When a Ga atom (neighbours O at 1.82, 1.87 and 1.90 Å; H at 1.73 Å; nearest metal Ga at 2.59 Å; 1.63 Å from the defect) at an O vacancy holding one H (charge 0; as H on metal; the missing O was bonded to 2 Ga and 1 Zn; nearest metals Ga at 1.6 Å, Ga at 1.9 Å, Zn at 2.2 Å, Ga at 3.2 Å and Ga at 3.3 Å) in amorphous multicomponent oxide with In, Ga and Zn cations in a mole ratio of 1:3:2 is calculated with LAK on r²SCAN geometries (remark: a learned potential made the glass; this form is never the stable one in HSE06), the integrated s spin density within the atom's PAW sphere is 0.006 electrons, the p-orbital spin population in the atom's PAW sphere is 0.028 electrons and the d contribution to the atomic spin moment inside the PAW sphere is 0.023 electrons.

When a Ga atom (neighbours O at 1.82, 1.84 and 1.87 Å; nearest metal Zn at 2.89 Å; 1.75 Å from the defect) with the most spin in its sphere at an O vacancy holding one H (charge 0; as H on metal; the missing O was bonded to 1 Ga and 2 Zn; nearest metals Ga at 1.7 Å, Zn at 1.8 Å, Zn at 1.8 Å, In at 3.1 Å and Zn at 3.5 Å) in InGaZnO4 in a low-density amorphous state at 5.24 g/cm³ is calculated with HSE06 on r²SCAN geometries (remark: a learned potential made the glass; it may ionize in a larger cell; this form is never the stable one in HSE06), the integrated s spin density within the atom's PAW sphere is 0.063 electrons, the p-orbital spin population in the atom's PAW sphere is 0.084 electrons and the d contribution to the atomic spin moment inside the PAW sphere is 0.012 electrons.